Calculated properties

PBE gives C1 N3 Ru2 Ta2 (#156) a V/N of 11.6 Å³ per atom.

PET-MAD-S 1.6 (machine-learned potential) predicts that Cu2 Zn1 (#139) (+2% (001) biaxial strain) has a V/N of 12.2 Å³ per atom.

MACE-MPA-0+D3(BJ) (machine-learned potential) gives ordered Zr0.75Hf0.25O2 (#38) (+0.75% (001) biaxial strain) a V/N of 11.6 Å³ per atom.

PET-OMAD-S (machine-learned potential) gives Ge1 Si5 (#12) (ε_[001] = -1.5%, uniaxial) a V/N of 20.2 Å³ per atom.